First-principles data

We ran r2SCAN, of the electrons alone, at long wavelengths on Ba5O4(O2) (space group Cm) and found that its RI is 1.961 and its Δn is 0.042.
We ran r²SCAN on Li3(N3)Br2 (space group C2/m) and found that its volume is 16.0 Å³/atom.